Computed values

H-terminated Si(110) except at the reaction site, reaction CH3* + H* → CH4(g) (recombinative desorption) at two top atoms that face each other across a trough (Ge-CH3 and Ge-H), 1.25 nm² cell by HSE06-D3(BJ)//r2SCAN+rVV10 with a CCSD(T) cluster correction (remark: r2SCAN+rVV10 missed its lab check on barriers; a state with two lone dangling bonds may have a lower, spin-polarized form) -> E$_{act}$, measured from the start of the reaction coordinate 2.81 eV
LiF surface with (100) orientation, ligand transfer F* + CH3COCl → Cl* + CH3COF, which hands Cl to a top Li atom (originally bonded to 5 F), 1.18 nm² cell by r2SCAN+rVV10 (remark: this method missed its lab check on barriers; a lower path may exist; the saddle may be that of another motion) -> intrinsic activation energy (relative to the adsorbed reactant) 1.27 eV, transition-state energy relative to the separated reactants 0.84 eV, activation energy of the reverse reaction, measured from the adsorbed products 1.24 eV, overall barrier including desorption (largest rise from any state to a later one) 1.27 eV
α-cristobalite SiO$_{2}$(101) slab with 4.9 single Si–OH groups per square nanometer of surface, reaction O-H* + InMe2(dmp) → O-InMe(dmp)* + CH4 (first ligand exchange; dmp = 3-dimethylaminopropyl), 1.63 nm² cell by rev-vdW-DF2//r2SCAN+rVV10 (remark: r2SCAN+rVV10 missed its lab check on barriers) -> E$_{a}$ (from the adsorbed state) 0.55 eV, transition-state energy relative to the separated reactants -0.15 eV, reverse barrier height measured from the adsorbed product state 1.26 eV
(111)-oriented germanium in which every top surface atom carries one H atom, etch step (*Ge)SiH3 + HF(g) → *GeH + SiH3F(g) (HF breaking the last Si-Ge back bond), 1.25 nm² cell by RPBE//r2SCAN+rVV10 (remark: r2SCAN+rVV10 missed its lab check on barriers) -> energy barrier from the adsorbed reactants to the transition state 1.52 eV, transition-state energy relative to the separated reactants 1.54 eV, activation energy of the reverse reaction starting from the adsorbed products 2.31 eV
fluorinated α-Al$_{2}$O$_{3}$ (0001) surface with an F coverage of 15.3 nm⁻², ligand transfer F* + CH3COCl → Cl* + CH3COF, which hands Cl to a top Al atom (originally bonded to 3 O and 3 F), 1.37 nm² cell by RPBE//r2SCAN+rVV10 (remark: r2SCAN+rVV10 missed its lab check on barriers; a higher saddle may lie on the way; a surface atom is also pulled from its site; the products lie above the transition state; the saddle covers only part of the step) -> intrinsic activation energy (relative to the adsorbed reactant) 1.76 eV, transition-state energy relative to the separated reactants 1.90 eV
otherwise H-covered 3C-SiC(001)-2×1, reaction SiH2Cl* + H* → SiH2* + HCl(g) (elimination from an adsorbed fragment; the group's Cl leaves with the other site's H, and its Si atom bonds to that site) at the two atoms of one dimer (Si-SiH2Cl and Si-H), 1.52 nm² cell by RPBE//r2SCAN+rVV10 (remark: not checked against measurements; a higher saddle may lie on the way; other bonds change too) -> reaction barrier 2.62 eV, reverse reaction barrier relative to the adsorbed product state 0.36 eV
bare wurtzite ZnO(10-10), reaction InMe3 → InMe2* + Me* (dissociative adsorption), 1.34 nm² cell by RPBE//r2SCAN+rVV10 (remark: r2SCAN+rVV10 missed its lab check on barriers; a lower path may exist) -> activation barrier from the adsorbed state 0.84 eV, transition-state energy relative to the separated reactants 0.18 eV, E$_{a}$,rev 0.76 eV
otherwise saturated Cl/Si(001)-(2×1) surface, reaction GeH3SiH3(g) → GeH2SiH3* + H* (dissociative adsorption) at the two atoms of one dimer (bare Si and bare Si), 2.36 nm² cell by HSE06-D3(BJ)//r2SCAN+rVV10 (remark: r2SCAN+rVV10 missed its lab check on barriers) -> E$_{a}$ (from the adsorbed state) 0.28 eV, transition-state energy relative to the separated reactants -0.67 eV, E$_{a}$,rev 2.06 eV
otherwise H-terminated InN(0001), reaction SiH3* + H* → SiH4(g) (recombinative desorption) at two neighbouring top atoms (In-SiH3 and In-H), H on three top atoms in four, 1.30 nm² cell by HSE06-D3(BJ)//r2SCAN+rVV10 (remark: r2SCAN+rVV10 missed its lab check on barriers; its electronic state is in doubt) -> reaction barrier 1.30 eV, reverse reaction barrier relative to the adsorbed product state 0.47 eV
a-GeSe, reaction Ge-Se + H2 → Ge-H + H-Se of one molecule with one Ge-Se bond, at the bond with the lowest transition state found by r2SCAN+rVV10 (remark: barely checked against measurements; a learned potential made the glass; probably about 0.2 eV too low, to judge by coupled cluster on molecules; a higher saddle may lie on the way) -> activation energy relative to the molecule's lowest-energy state next to the bond 0.83 eV
β-Si3N4(0001) with 6.0 NH2 and 6.0 NH per nm², etch step (*N)2(*NH)Si(NH2) + HCl(g) → (*N)2(*NH)SiCl + NH3(g) (HCl replacing NH2), 1.50 nm² cell by ωB97M-V//r2SCAN+rVV10 (remark: r2SCAN+rVV10 missed its lab check on barriers; a higher saddle may lie on the way; the saddle covers only a later part of the step) -> intrinsic activation energy (relative to the adsorbed reactant) 1.76 eV, transition-state energy relative to the separated reactants 0.80 eV, overall barrier including desorption (largest rise from any state to a later one) 1.76 eV
bare zinc-blende ZnS(110), etch step *SH + *SH → *S + H2S(g) (H2S forming from SH and a neighbouring SH; once the site has reacted with 2 HBr), 1.22 nm² cell by rev-vdW-DF2//r2SCAN+rVV10 (remark: not checked against measurements; the initial surface may have a lower form) -> activation energy E$_{a}$ 1.04 eV, activation energy of the reverse reaction, measured from the adsorbed products 1.00 eV
fluorinated bixbyite Y$_{2}$O$_{3}$(111) at 9.3 F/nm², etch step *YF3 + HF(g) → *YF3-F + H (on 1 O), where F is shared with Y (HF splitting its H-F bond), 1.94 nm² cell by rev-vdW-DF2//r2SCAN+rVV10 (remark: not checked against measurements; the surface has many forms, and lower ones may exist) -> energy barrier from the adsorbed reactants to the transition state 1.00 eV, transition-state energy relative to the separated reactants 0.23 eV, E$_{a}$,rev 0.11 eV
clean W(110), etch step CH3F(g) → CH3 (on 3 W) + F (on 1 W) (CH3F breaking its C-F bond), 1.13 nm² cell by RPBE//r2SCAN+rVV10 (remark: not checked against measurements; its electronic state is in doubt) -> intrinsic activation energy (relative to the adsorbed reactant) 0.74 eV, transition-state energy relative to the separated reactants 0.87 eV, reverse reaction barrier 2.73 eV, largest cumulative energy rise between any state and a later one on the reaction pathway 0.87 eV
amorphous GaF$_{3}$, ligand transfer F* + TiCl4 → Cl* + TiFCl3, which hands Cl to a top Ga atom (originally bonded to 5 F), 1.39 nm² cell by r2SCAN+rVV10 (remark: this method missed its lab check on barriers; a higher saddle may lie on the way; a ligand has nearly transferred in the adsorbed state; a lower path may exist; one site of one small amorphous model; the barrier may be largely the molecule's release from another site; the saddle may be that of another motion) -> intrinsic activation energy (relative to the adsorbed reactant) 0.29 eV
clean Si(001)-2×1, strained by −3.0% in its plane, reaction S (adatom) + Si (top layer) → S (top layer) + Si (adatom) (an adatom's exchange into the top layer), 2.22 nm² cell by rev-vdW-DF2//r2SCAN+rVV10 (remark: not checked against measurements) -> ΔE‡ (largest minimum-to-saddle-point energy rise) 1.41 eV, reverse reaction barrier, largest minimum-to-saddle-point rise 0.89 eV